Simulation summary

Compound; Symmetry; Method; Result
NaGa2I3; I4/mmm; r2SCAN+rVV10; "mean Bader charge (Na) 0.87 e; mean Bader charge (Ga) 0.55 e; mean Bader charge (I) -0.65 e"
VFe2Rh; P4/mmm; DFT (r2SCAN); bulk modulus 180 GPa
KVO2(SO4); P212121; DFT (r2SCAN); "elastic constant (C44) 20.0 GPa; elastic constant (C55) 18.9 GPa; elastic constant (C66) 14.5 GPa"
WAlB MAB phase; -; DFT (r2SCAN); "nearest neighbours (B–B) 1.83 Å; nearest neighbours (Al–B) 2.30 Å; nearest neighbours (W–B) 2.36 Å"
MgFe6P4; P-6m2; DFT (r2SCAN); "mean Bader charge (Mg) 1.67 e; mean Bader charge (Fe) 0.38 e; mean Bader charge (P) -0.99 e"
TiNb2Ge; Cmcm; DFT (r2SCAN); resistivity times mean free path along worst axis 25.6 ×10⁻¹⁶ Ω m²
Rb4RhGeCl12; P4/mmm; r2SCAN+rVV10; "electron density of states mass 6.3 m_e; effective density of conduction states at 300 K 4e+20 per cm³; distance to the next conduction band of its spin 1.60 eV; hole density of states mass 23 m_e; effective density of valence states at 300 K 2.8e+21 per cm³; distance to the next valence band of its spin 0.00 eV"
CaOBr2; Cm; DFT (r2SCAN); "mean Bader charge (Ca) 1.59 e; mean Bader charge (O) -1.08 e; mean Bader charge (Br) -0.26 e"